Simulation summary

When the (100) surface plane of Mn2FeGe (Ama2) (8.2-Å-thick slab) is calculated with PBEsol, the magnetic moment is 1.28 Bohr magnetons per atom.